Task: estimate the HSE06 result for Sn2CO6 (C222).
Answer: calculated minimum direct energy gap 3.346 eV

Q: What does RPBE give for Cu2SnS3 (Cm) (Cm order) (remark: doubtful: it includes the strain energy of another functional's geometry)?
A: The energy relative to the ordered Cc structure is 53.40 meV per atom.